DFT results

Calculations on the band of the N-H stretch of weakly hydrogen-bonded NH bonded to three Al (one mode per cell) at the reacting site before the step N-H* + MoO2Cl2 → N-MoO2Cl* + HCl on AlN(10-10), with one NH2 on each top Al and one H on each top N (0.9 nm² cell) with r2SCAN+rVV10 yield an average length of the stretching bonds of 1.029 Å, a Cartesian spring constant between the bonded atoms along the internuclear axis of 36.1 eV/Å² and a H-bond length d(H···N) of 2.24 Å.
With rev-vdW-DF2//r2SCAN+rVV10, we obtain for SiH2(NEt2)2 adsorbed on bare bixbyite Y2O3(111) (adsorbed as the whole molecule, 0.52 per square nanometre) (remark: not checked against measurements) an energy of adsorption, negative when adsorption is favorable of -1.96 eV.
With HSE06, we obtain for ScRu₂ (space group P6₃/mmc) (remark: not checked against measurements; this method has a lower state, which isn't used) a spin-summed Fermi surface area of 27.8 Å⁻², a vF (Fermi-surface average) of 4.24 ×10⁵ m/s and a density of states at the Fermi level of 0.787 states/(eV atom).
With r2SCAN+rVV10//rev-vdW-DF2, we obtain for the reaction CH₃N(C)CH₂C(CH₂)O* + O* → CH₃N(C)CH₂C(CH)O* + OH* on the Ni(111) surface (remark: the same calculation in rev-vdW-DF2 missed its lab check) an activation energy relative to the separately adsorbed reactants of 1.14 eV.
Calculations on the gas-phase ion-pair formation e⁻ + SnCl2(OEt) → SnCl(OEt)⁺ + Cl⁻ + e⁻ with r2SCAN-D4//ωB97X-D3(BJ) (remark: not checked against measurements) yield a thermodynamic threshold energy at 0 K of 7.46 eV.
With CCSD(T)//ωB97X-D3(BJ), we obtain for cleavage of the CBr–O bond in gas-phase COBr (remark: not checked against measurements) a bond dissociation energy at 0 K of 7.51 eV.
With HSE06 on r2SCAN geometries, we obtain for a Ga atom (neighbours O at 1.85, 1.90, 1.99, 2.04 and 2.29 Å; H at 1.84 Å; nearest metal Ga at 2.77 Å; 1.84 Å from the defect) with the most spin in its sphere at an O vacancy holding two H (charge +1; as H2; the missing O was bonded to 3 Ga; nearest metals Ga at 2.2 Å, Ga at 2.2 Å, Ga at 2.5 Å, In at 3.5 Å and Ga at 3.7 Å) in In-Ga-O in the amorphous phase (In:Ga at. ratio 1:5) (remark: not checked against measurements; a learned potential made the glass; it may ionize in a larger cell; this method's Ga and In couplings were 30 to 70% too small in two measured radicals; the isotropic part lacks core polarization; this form is never the stable one in HSE06) a ⁶⁹Ga Fermi-contact hyperfine constant of 1309 MHz, a smallest-magnitude ⁶⁹Ga A-tensor principal value of 1263 MHz, a principal ⁶⁹Ga HFCC (middle in magnitude) of 1269 MHz and a largest-magnitude principal component of the gallium-69 hyperfine interaction of 1396 MHz.
With rev-vdW-DF2, we obtain for a pseudomorphic Rh film on Re(0001) (remark: the same calculation in r2SCAN+rVV10 missed its lab check on wetting) a layer 1 addition energy per atom, relative to the equilibrium bulk metal (negative: wets) of -0.61 eV, a formation energy per atom of monolayer 2 relative to the unstrained bulk metal of 0.25 eV, a formation energy per atom of monolayer 3 relative to the unstrained bulk metal of -0.02 eV, an areal energy cost of depositing the first monolayer from the bulk metal (negative if favorable) of -1.47 J/m², a monolayer binding energy per adatom, relative to atoms in vacuum, for the first ML (> 0 if bound) of 6.72 eV and an energy per atom to bury the first monolayer beneath the top substrate layer of 0.57 eV.
With r2SCAN (VASP), we obtain for C substituting for Ge at an intrinsic stacking fault (ISF) on (111) in Ge (space group Fd3̄m) (defect charge 0, its bulk site taken as zero) (remark: not checked against measurements) a segregation energy in a hexagonally stacked layer 0.4 Å from the fault centre of 0.039 eV, a segregation energy in a hexagonally stacked layer 2.9 Å from the fault centre of 0.062 eV, a site energy ΔE in a cubic (ABC) stacking environment, 3.7 Å from the central plane of the planar defect of -0.007 eV and a site energy ΔE in a cubic (ABC) stacking environment, 10.3 Å from the central plane of the planar defect of 0.002 eV.
With transition-state theory on RPBE//r2SCAN+rVV10, we obtain for the reaction SiCl3CH3(g) → SiCl2CH3* + Cl* (dissociative adsorption; SiCl2CH3 goes to the C atom and Cl to the Si atom) at an atom of a step's edge and a top atom bonded to it (bare Si and bare C) on otherwise H-passivated 4H-SiC(0001̄) surface with bilayer-high steps (in-plane supercell area 2.62 nm²) (remark: r2SCAN+rVV10 missed its lab check on barriers) a log10 of the reaction rate per free site in s⁻¹ from the gas at 1 Torr and 1100 °C of -1.9, a log10 of the reaction rate per free site in s⁻¹ from the gas at 1 Torr and 1350 °C of -1.4 and a log10 of the reaction rate per free site in s⁻¹ from the gas at 1 Torr and 1600 °C of -1.0.
With r2SCAN+rVV10, we obtain for a perovskite SrTiO₃ supercell of 8 formula units with 1 Ti replaced by Ga and another 1 by Nb (lowest-energy configuration found, zero stress, space group P1, pseudocubic axes with a ≤ b ≤ c) (remark: not checked against measurements; omits the quantum motion that keeps real SrTiO3 non-polar; includes local shifts around the defects) a mean Ti polar displacement along the a axis of 0.034 Å, a mean polar displacement Δ_Ti along b of 0.032 Å and an average c-axis polar displacement of titanium atoms of 0.013 Å.
Calculations on a Zn atom (bonded to 5 O at 1.94 to 2.35 Å) in amorphous In-Ga-Zn oxide (In:Ga:Zn = 1:2:1) (defect-free, quenched sample 3) with r2SCAN with semicore states (remark: such values missed their lab check; a learned potential made the glass) yield an electric quadrupole interaction constant C_Q(⁶⁷Zn) of -19.0 MHz.
Calculations on an In atom (bonded to 6 O; 3.08 Å from the defect) at an O vacancy holding two H (charge +2; as one H on metal and a hydroxyl; the missing O was bonded to 3 In and 1 Ga; nearest metals In at 2.1 Å, Ga at 2.1 Å, In at 2.4 Å, In at 2.6 Å and In at 3.3 Å) in In-Ga-O in the amorphous phase (In:Ga at. ratio 2:1) with LAK on r2SCAN geometries (remark: such values missed their lab check, which had only other elements; a learned potential made the glass) yield a ¹¹⁵In C_Q of 130 MHz.
Calculations on F migration by the interstitial mechanism in TiSi2 (space group Cmcm) (at the highest saddle for diffusion within the (010) plane, F next to 2 Si and 1 Ti) with r2SCAN yield a QTAIM atomic charge q(F) of -1.00 e and a Bader atomic volume of fluorine of 8.9 Å³.
With ωB97M-V//ωB97X-D3(BJ), we obtain for gaseous RuI3 (name: ruthenium triiodide) (remark: a ground state's spin is unsure) a ΔE_relax (cation, neutral geometry → cation geometry) of 0.01 eV.
Calculations on the gas-phase ion-pair formation e⁻ + GeH2Me → GeHMe⁺ + H⁻ + e⁻ with ωB97M-V//ωB97X-D3(BJ) (remark: not checked against measurements) yield a thermodynamic threshold energy at 0 K of 9.89 eV.
With transition-state theory with Eckart tunneling on PW6B95-D3(BJ)//ωB97X-D3(BJ), we obtain for the gas-phase reaction HN(CH3)2 + SiCl(OSiH3)3 → HCl + Si(OSiH3)3(N(CH3)2) (second reactant: a molecular model of a chloride; surface modeled: silica) (remark: not checked against measurements; overstated, as the saddle lies below the reactants) a log₁₀ of the second-order rate constant (cm³ molecule⁻¹ s⁻¹) in the infinite-pressure limit at 100 °C of -18.4, a log₁₀ of the second-order rate constant (cm³ molecule⁻¹ s⁻¹) in the infinite-pressure limit at 200 °C of -18.0, a log₁₀ of the second-order rate constant (cm³ molecule⁻¹ s⁻¹) in the infinite-pressure limit at 300 °C of -17.8 and a log₁₀ of the second-order rate constant (cm³ molecule⁻¹ s⁻¹) in the infinite-pressure limit at 400 °C of -17.5.
With r2SCAN+rVV10, we obtain for the reaction HF(g) → HF(surface, split or whole) on OH-bearing a-SiO₂ + 5.5 HF(ads)/nm² in a rearranged geometry (1.45 nm² slab cell) (remark: not checked against measurements; a rebuilt layer, which a real surface needn't reach; one patch of a glass that a learned potential made) an integral reaction energy at this coverage, averaged from zero coverage of -0.91 eV and a mean reaction energy between 4.1 nm⁻² and this coverage of -0.76 eV.
Calculations on the reaction Al-O + H2O → Al-OH + H-O of one molecule with one Al-O bond in amorphous Zr2Al2O7 (at one 1.81 Å bond picked as typical, with the attacked Al bonded to 5 O, and the leaving O to 1 Al and 2 Zr at angles of 112° and 133° to the bond) with PBE0-D3(BJ) on r2SCAN+rVV10 geometries (remark: barely checked against measurements; a learned potential made the glass; other bonds change too; probably about 0.2 eV too low, to judge by coupled cluster on molecules; the search is unsure in glasses with a metal; the attacked bond doesn't fully break; a higher saddle may lie on the way) yield a relative TS energy ΔETS (w.r.t. the gas-phase reactant and guest-free glass) of 1.19 eV.
Calculations on one added water molecule (whole or as two hydroxyls) in amorphous InGaZnO4 of low density (4.75 g/cm³) (at a site beside a void where it rests at charge 0 as two hydroxyls, with O bonded to In at 2.08 Å, In at 2.10 Å, and O bonded to In at 2.03 Å, Fermi level at the conduction band minimum, against water vapour) with HISS (remark: a learned potential made the glass; not checked against measurements, and a related check on crystals missed; without dispersion; one site in one model) yield a formation energy in charge state 0 of -1.85 eV.
With a mean-field microkinetic model on r2SCAN+rVV10//rev-vdW-DF2 (worse than guessing on published processes), we obtain for CoSi-on-CoSi(100) thermal ALD (Co/Si-terminated starting surface, Co(CH₂CHCH₂)(CO)₃ pulse, then Si₂Cl₆ pulse, then H₂ pulse) (doses: 10 Pa for 2 s then 100 Pa for 10 s then 100 Pa for 10 s, with 5 s purges) (remark: this model missed its lab check; growth from the precursor alone may be false; the model has no sink for the precursor's carbon, so any that stays limits growth; the slab's lower magnetic state isn't used; self-limited growth, off the film's composition) a net Co gain per ALD cycle at a substrate temperature of 300 °C of 8.8 atoms/nm² and a net Si gain per ALD cycle at a substrate temperature of 300 °C of 2.3 atoms/nm².
Calculations on the reaction Ru(tmm)(CO)3 → C7H5O3Ru* + H* (by C-H scission; Ru(tmm)(CO)3 = tricarbonyl(trimethylenemethane)ruthenium) at a full inhibitor layer of butanethiol (bound by BuSH → C4H9S* + ½ H2; 6.1 per nm²) on bare Co(0001) (1.47 nm² cell, gas at 10 Pa) with transition-state theory on optB88-vdW//r2SCAN+rVV10 (remark: not checked against measurements; from a constrained structure, not a true saddle; the final products' energy is unknown; the inhibitors move aside, over an unknown barrier; the top may be a constrained point on the way into the layer; with estimated vibrations) yield a log10 of the net turnover frequency in s⁻¹ at 150 °C, neglecting competing reactions of -77.8, a log10 of the net turnover frequency in s⁻¹ at 250 °C, neglecting competing reactions of -63.2 and a log10 of the net turnover frequency in s⁻¹ at 350 °C, neglecting competing reactions of -53.2.
With r2SCAN+rVV10, we obtain for a free-standing (001) slab of tetragonal (P42/nmc) Hf₀.₅Zr₀.₅O₂ with 6 cation layers ((hkl) in the 3.6 × 3.6 × 5.2 Å cell setting, Hf/Zr ordered in alternate planes, in-plane εxx = εyy = -3%, no adsorbates) (remark: not checked against measurements; the k-mesh can miss a band edge) an electron affinity from the bulk CBM, averaged over both surfaces of 3.23 eV.
Calculations on interstitial O (Oᵢ) in Ni₂Al₃ (space group P3̄m1) (most stable site, O next to 4 Al, host Ni displaced off the lattice sites) with r2SCAN yield a lowest of the three local vibrational mode energies of O (host atoms fixed) of 31 meV, an O vibrational energy ħω (middle of three modes, frozen host lattice) of 49 meV and a highest O vibrational frequency ħω in the rigid-lattice approximation of 62 meV.